Simulation summary

We ran PBEsol on Hf₂Si₂SO₇ (#8) (applied [100]–[010] shear of +5.4%) and found that its calculated bandgap energy is 3.36 eV.